Calculated properties

Within binary-encounter-Bethe (BEB) theory on Hartree-Fock orbitals with an ωB97M-V threshold, gaseous SbCl2(NHMe) (name: dichloro(methylamido)antimony) (remark: this method missed its lab check) is found to have a total electron-impact ionization cross section at the peak of 15.4 Å².